Calculated properties

According to LDA on PBEsol geometries, randomly placed Pd atoms on Cu sites in Cu (Fm-3m) (5.8 per 100 lattice sites) has a density of states at the Fermi level of 0.29 states/(eV atom). According to r2SCAN on PBEsol geometries, randomly distributed B interstitials in copper dialuminide (I4/mcm) (11.9 defects per 100 lattice sites) (remark: the interstitials may not be on their most stable site) has a density of states at the Fermi level of 0.26 states/(eV atom). At the LDA on PBEsol geometries level, randomly distributed substitutional Si on Ca sites in calcium monosilicide (Cmcm) (12% of Ca sites, equivalent to 6.2 per 100 total lattice sites) (remark: many defects may have changed form on relaxing) shows a density of states at the Fermi level of 0.38 states/(eV atom). At the PBEsol on rescaled r2SCAN geometries level, a free-standing 1.19 nm thick (111) film of Au (Fm-3m) (5 atomic layers, with 6.8 Cl atoms/nm² adsorbed in an ordered layer on the top face) shows a N(EF) per atom of the conductor of 0.397 states/(eV atom).